Calculated properties

| Formula | Case | Theory | Remark | Result |
|---|---|---|---|---|
| amorphous MoO3 with a surface OH density of 4.1 per nm², a proxy for native molybdenum oxide, with the product of O-H* + MoF6 → O-MoF5* + HF in place | reaction MoF5* + H2 → MoHF4* + HF, slab cell with a surface area of 1.46 nm² | r2SCAN+rVV10 | not checked against measurements; from a constrained structure, not a true saddle; one patch of a glass that a learned potential made; the precursor's own reaction is doubtful | reaction barrier from the adsorbed state 1.48 eV; saddle-point energy relative to the isolated reactants 1.41 eV |
| a-SiO2 surface covered with fluorine at 4.1 atoms/nm² | reaction F* + Hf(MeCp)2Me(OMe) → Me* + Hf(MeCp)2F(OMe) (Hf(MeCp)2Me(OMe) = methoxo(methyl)bis(methylcyclopentadienyl)hafnium), slab cell with a surface area of 1.45 nm² | optB88-vdW//r2SCAN+rVV10 | r2SCAN+rVV10 missed its lab check on barriers; a lower path may exist; one patch of a glass that a learned potential made; the adsorbed molecule has a nearly broken bond; the slab has a lower form | reaction barrier from the adsorbed state 1.11 eV |